## CaInO2(01-15) slab (space group R-3m, no. 166)
r²SCAN results
E_surf: 0.04 J/m2

## V2C (space group P-3m1), (0001) surface
r²SCAN results
E_surf: 2.96 J/m2

## InAlO3(010) slab (space group Pna21, no. 33)
r²SCAN results
E_surf: 1.41 J/m2

## CsSb2O6(311) slab (space group Fd-3m, no. 227)
r2SCAN+rVV10 results
E_surf: 0.62 J/m2

## Mg2GaSbN4 (space group Pmn21), (010) surface
r²SCAN results
E_surf: 1.33 J/m2

## Pb12Bi2Se15(130) slab (space group I4/m, no. 87)
r2SCAN+rVV10 results
E_surf: 0.34 J/m2

## Ra2YBiO6(311) slab (space group Fm-3m, no. 225)
r²SCAN results
E_surf: 1.41 J/m2

## ZnHfN2(001) slab (space group Pna21, no. 33)
r²SCAN results
remark: may be polar
E_surf: 1.96 J/m2

## ordered Cd0.5Zn0.5P2(101) slab (space group C2221, no. 20)
r²SCAN results
E_surf: 0.71 J/m2

## half-Heusler TiNiSb(100) slab
r2SCAN+rVV10 results
E_surf: 1.61 J/m2

## ZnGaAlSiN4(103) slab (space group I-4, no. 82)
r²SCAN results
remark: may be polar
E_surf: 2.86 J/m2

## ordered Ga0.2Al0.8Sb(10-11) slab (space group R3m, no. 160)
r2SCAN+rVV10 results
remark: may be polar
E_surf: 0.92 J/m2

## Hf2TiNb3O9N3(100) slab (space group P21, no. 4)
r²SCAN results
E_surf: 1.39 J/m2

## NaAu2Tl (space group P63/mmc), (10-10) surface
r²SCAN results
remark: perhaps lowered by a distortion
E_surf: 0.43 J/m2

## NbFeRuAl (space group P4/nmm), (001) surface, no spin
r²SCAN results
E_surf: 3.16 J/m2

## Sc7As5Te2(01-15) slab (space group R-3m, no. 166)
PBEsol results
E_surf: 1.04 J/m2